We ran ωB97M-V//ωB97X-D3(BJ) on gaseous Cu(acac)(PF3) (name: (acetylacetonato)(trifluorophosphine)copper) (remark: not checked against measurements) and found that its vertical ionization energy is 8.33 eV, its adiabatic ionization energy is 7.88 eV, its EA_adiab is 0.26 eV and its vertical detachment energy of the anion is 2.99 eV.
When one Ar atom in Nb2O5 in the amorphous state is calculated with r2SCAN+rVV10 (remark: not checked against measurements; a learned potential made the glass; in some cells the top is approximate, as no saddle converged), the median permeation barrier over 5 cells (highest point on the lowest-barrier path through the glass, relative to the free gas) is 2.29 eV, the ZPVE-corrected permeation energy barrier (top of the easiest percolation path through the glass, free gas taken as zero, median over 5 cells) is 2.32 eV, the median diffusion activation energy E_D (5 cells, maximum along the most favourable pathway through the glass, measured from the most stable site) is 2.17 eV and the ZPE-corrected diffusion barrier (highest point on the lowest-barrier path through the glass, relative to the most stable site, median of 5 cells) is 2.17 eV.
When a surface Si atom (bonded to 3 Si, and to I of the adsorbate; 1.9 Å below the adsorbate-free surface's top heavy atom) beside reacted HfI4 (split into ClHfI3 (with Cl from the slab, with no bond to the surface) and I (on Si)) on Si(100)-(2×1) with two Cl atoms per dimer, one at each end (coverage 0.85 per nm²) is calculated with PBEsol ΔSCF on r2SCAN+rVV10 geometries (remark: its lab check passed, but had no case like this; other products may be lower), the binding energy E_b of the silicon 2p3/2 level with respect to the vacuum level of the surface without adsorbates (calibrated to one measured line) is 105.57 eV and the Si 2p3/2 chemical shift referenced to the substrate's own Si 2p3/2 line is 0.56 eV.
When C2H4 adsorbed on a free sheet of graphene (coverage 0.77 per nm², intact) is calculated with RPBE-D3//r2SCAN+rVV10, the electronic adsorption energy ΔE_ads, exothermic negative is -0.19 eV.
We ran r2SCAN+rVV10 with HSE06 band edges on iodine incorporated on the tellurium sublattice in zinc telluride (in the growth that favours it most, with chemical potentials relative to the elements of -1.06 eV for I and -1.07 eV for Te) (remark: not checked against measurements) and found that its ΔE_f(q = +1) with the Fermi energy at the VBM is -0.47 eV, its ΔE_f(q = -1) with the Fermi energy at the VBM is 3.71 eV and its defect formation energy at mid-gap is 0.69 eV.
We ran harmonic transition-state theory on optB88-vdW//rev-vdW-DF2 on the reaction Mo(NH)Br* → MoNBr* + H* on Mo/N-terminated β-Mo2N(001) (remark: the same calculation in rev-vdW-DF2 missed its lab check on barriers) and found that its 200 °C forward rate constant, log10(k/s⁻¹) is 2.8, its 300 °C forward rate constant, log10(k/s⁻¹) is 4.6, its 400 °C forward rate constant, log10(k/s⁻¹) is 5.9 and its log10 of the reverse reaction rate per site in s⁻¹ at unit coverages and 300 °C is 3.7.
We ran binary-encounter-Bethe (BEB) theory on Hartree-Fock orbitals with an ωB97M-V threshold on gaseous SnF3(NH2) (name: amidotrifluorotin) (remark: not checked against measurements) and found that its total electron-impact ionization cross section at 12 eV is 0.0347 Å², its total electron-impact ionization cross section at 15 eV is 0.277 Å², its total electron-impact ionization cross section at 20 eV is 1.16 Å², its total electron-impact ionization cross section at 30 eV is 3.66 Å², its total electron-impact ionization cross section at 50 eV is 6.28 Å² and its total electron-impact ionization cross section at 70 eV is 7.33 Å².
We ran r²SCAN on cubic indium monophosphide (F-43m, No. 216) (in uniaxial strain normal to (100), lateral lattice held) and found that its relative change in volume ΔV/V_0 under 18% tensile strain is 18.0 %, its relative change in volume ΔV/V_0 under 21% tensile strain is 21.0 %, its relative change in volume ΔV/V_0 under 24% tensile strain is 24.0 %, its relative change in volume ΔV/V_0 under 27% tensile strain is 27.0 %, its relative change in volume ΔV/V_0 under 30% tensile strain is 30.0 % and its relative change in volume ΔV/V_0 under 33% tensile strain is 33.0 %.
When single Re atom on free-standing ML 1T-SnS2 with a top-bottom S vacancy pair at the shortest possible separation (where it lands, in a periodic sheet of 46 atoms) is calculated with HSE06+rVV10 on r2SCAN+rVV10 geometries, the E_HOMO vs. vacuum level on the side with the atom is -6.27 eV and the lowest unoccupied level relative to vacuum on the atom side is -5.04 eV.
When the Al monovacancy on the Al termination of D022-type Al3Hf(101) (ideal cut, lowest-energy termination) is calculated with RPBE + transition-state theory with r2SCAN vibrations (remark: the same calculation in r2SCAN missed its lab check on pure metals' adatoms), the log10[D_d (cm²/s)] along [010] at T = 300 °C is -5.9, the log10 of the surface diffusion coefficient for mass transport times layer thickness, δD_s in cm³/s, at 100 °C along [010] for the stoichiometric crystal is -17.9, the log10 of the surface diffusion coefficient for mass transport times layer thickness, δD_s in cm³/s, at 300 °C along [010] for the stoichiometric crystal is -15.0 and the log10 of the surface diffusion coefficient for mass transport times layer thickness, δD_s in cm³/s, at 400 °C along [010] for the stoichiometric crystal is -14.2.
When the reaction PH3(g) → PH2* + H* (dissociative adsorption; PH2 goes to the Ga atom and H to the As atom) at the two atoms of one dimer (bare Ga and bare As) on clean GaAs(001)-c(4×4)α surface (the dimer is the middle one of its block, 1.28 nm² cell) is calculated with r2SCAN+rVV10 (remark: not checked against measurements), the adsorption energy prior to reaction, negative for binding is -0.80 eV and the E(product) − E(separated reactants) is -0.47 eV.
We ran BEEF-vdW on rev-vdW-DF2 geometries on an ordered monolayer of the thiol C2H6S (R-SH → RS* + H*, R = ethyl, H* on a surface anion) on uncoated Cu2O(111) substrate (3.23 molecules per nm², 1 per cell) (remark: this kind of calculation missed its lab check; such changes were mostly too negative; a non-stoichiometric surface may be more stable; includes a rearrangement of the surface) and found that its Φ_coated − Φ_uncoated (step in E_vac at zero band bending) is -0.70 eV.
We ran r²SCAN on a pair made of nitrogen incorporated on the oxygen sublattice and an indium vacancy defect in c-diindium trioxide (in its lowest form at each charge) (remark: not checked against measurements) and found that its V_rel (q = +4, E_F = VBM) is 13.1 Å³, its ΔV_rel (q = +4, E_F = E_C) is 34.7 Å³, its min. slope of formation energy vs. (001) biaxial tensile strain across orientational variants of the defect, q = +4, E_F = VBM is -173 meV/%, its (dE_f/dε_∥)_max over orientations, (001) biaxial strain, tension positive, q = +4, E_F = E_VBM is -87 meV/%, its minimum ∂E_form/∂ε over orientations, uniaxial tension along [110] with lateral relaxation, charge state +4, Fermi level at E_v is -103 meV/% and its maximum strain derivative of the defect formation energy over orientations, uniaxial tension along [110], charge state +4, Fermi level at the VBM is 2 meV/%.
We ran ωB97M-V//ωB97X-D3(BJ) on the gas-phase dissociative electron attachment e⁻ + SbH2I → SbHI⁻ + H (remark: not checked against measurements) and found that its thermochemical threshold E_th(0 K) is 0.84 eV.
When a Cl atom (in Cl3Hf; bonded to Hf; one of 3 alike) of the adsorbed product of the step O-H* + HfCl4 → O-HfCl3* + HCl on α-quartz SiO2(0001) with a geminal silanol surface concentration of 9.7 × 10¹⁴ cm⁻² (coverage 0.70 per nm²) is calculated with r2SCAN ΔSCF on r2SCAN+rVV10 geometries (remark: its lab check passed, but had no case like this; the product may have lower forms), the binding energy E_b of the chlorine 2p3/2 level with respect to the vacuum level of the surface without adsorbates (calibrated to one measured line) is 204.82 eV.
When iridium incorporated on the zirconium sublattice in t-zirconium(IV) oxide is calculated with HSE06, the closest iridium–oxygen distance, charge state +7 is 1.79 Å, the off-center distance of the Ir dopant, charge state +7 is 0.05 Å, the closest iridium–oxygen distance, charge state +6 is 1.80 Å, the off-center distance of the Ir dopant, charge state +6 is 0.07 Å, the closest iridium–oxygen distance, charge state +2 is 1.88 Å and the off-center distance of the Ir dopant, charge state +2 is 0.43 Å.